Simulation summary

Formula & Case & Functional & Remark & WF after adsorption [eV] \\
\hline
bare Ru(0001) & adsorbed product of the step Ni(CO)4 → Ni(CO)3* + CO*, coverage 0.99 per nm² & r²SCAN on r²SCAN+rVV10 geometries & the product may have lower forms & 5.61 \\